Computed values

## Fe2Co4SbSi [No. 166]
PW91 results
net magnetization: 1.20 μ_B/atom

## VSnS3Se [No. 156]
DFT-PBE results
net magnetization: 0.17 μ_B/atom

## Ca3Ce3Sn2 [No. 47]
revPBE results
net magnetization: 0.50 μ_B/atom

## CoZnTe2 [No. 160], uniaxially strained by +3% along [1-100]
DFT-PBEsol results
net magnetization: 0.40 μ_B/atom

## NiRuCl6 [C2]
DFT (LDA) results
net magnetization: 0.00 μ_B/atom

## NiAs-type CrSb, initial space group P63/mmc
AM05 results
net magnetization: 1.40 μ_B/atom

## TiCu [P4/mmm]
DFT-PBEsol results
net magnetization: 0.43 μ_B/atom

## TaRuAgCo [No. 47]
DFT-PBEsol results
net magnetization: 0.19 μ_B/atom

## CrSi2 [No. 225]
DFT-r2SCAN results
net magnetization: 1.05 μ_B/atom

## FeCo3 [No. 12]
DFT-r2SCAN results
net magnetization: 2.03 μ_B/atom

## lacunar spinel Mo4AlS8 [No. 216]
DFT-PBEsol results
remark: doubtful: the smearing may have much effect on the result
net magnetization: 0.04 μ_B/atom

## Ca2HfRuO6 [No. 87]
DFT (LDA) results
net magnetization: 0.20 μ_B/atom